1. [Ta(C$_{6}$H$_{5}$O)(OH)$_{5}$]− in water, octahedral, singlet, ligand bound by 1 phenolic O; ligand, in any protonation state: phenolate: ωB97M-V/SMD//B3LYP-D4 with no outer waters Wiberg bond order from Ta to the ligand's phenolic O 0.69, lowest Wiberg bond order from Ta to hydroxide 0.69, highest Wiberg bond order from Ta to hydroxide 0.80